First-principles data

## LaPtGe$_{2}$ [Cmcm], (001) surface, 11.0 Å film
r2SCAN+SOC results
remark: doubtful: it includes the strain energy of another functional's geometry
surface energy σ: 1.01 J/m^2